First-principles data

Formula	Case	Method	Remark	Kinetic isotope effect on the reverse rate, hydrogen over deuterium (at 125 °C)	Kinetic isotope effect on the reverse rate, hydrogen over deuterium (at 400 °C)
Si dangling bond back-bonded to two O atoms and one Si atom near the SiO2/Si0.75Ge0.25(110) interface (Si0.75Ge0.25 strained to Si)	1.4 Å into the amorphous SiO2 from interface 1, total charge 0, reaction: Si-F + H2O → Si-OH + HF	r2SCAN + harmonic transition-state theory	one path at one site in one model; an end point may not be fully relaxed; more than one step, with one saddle converged; only H's modes are counted, with one too many at the saddle; no tunnelling; not checked against measurements	1.8	1.4